Computed values

According to PBE0@PBE, a sheet of MoSeTe has a calculated bandgap energy of 2.5 eV.
At the HSE06 hybrid DFT level, Fe incorporated on the Mn sublattice (Fe_Mn) in CaMnAsBi (I-4m2) (under +3% of biaxial strain in the (001) plane (on the ordered crystal's own axes), 1 in 10) shows a highest spin magnetic moment among all atomic sites of 4.265 μ_B.
At the DFT-LDA level, In2GaAs3 (11-20) (P3m1) (6.3 Å film) shows a CBM depth below vacuum of 4.7 eV.
According to HSE06@PBE, ordered Hf0.5Zr0.5O2 (Pc) has a calculated largest eigenvalue gap in the neighborhood of the Fermi level of 5.703 eV and a calculated E_gap (HOMO-LUMO) of 5.703 eV.